| Formula | Space group | System | Theory | Change in total cell magnetization due to one vacancy [μB] |
|---|---|---|---|---|
| nickel tantalate (NiTa2O6) | P321 | neutral V_O center | r2SCAN+U | 0.00 |